First-principles data

With PBEsol, we obtain for AuKNaAs [Ama2] (remark: doubtful) an average ε$_{∞}$ of 9.812 and a static refractive index n(0) averaged over directions of 3.132.
Calculations on ZnCd$_{2}$Se$_{3}$ [P3m1] with r2SCAN yield a lowest zone-centre optic mode frequency (negative when imaginary) of 31.14 cm-1.
Calculations on SnHf$_{3}$ [Pm$\bar{3}$m] (in the Ti$_{3}$Sn lattice) with PBEsol yield a lowest zone-centre optic mode frequency (negative when imaginary) of 156.5 cm-1.
Calculations on Ga$_{4}$V$_{3}$Ta [Cm] with PBEsol yield an atomic volume of 14.3 A^3/atom.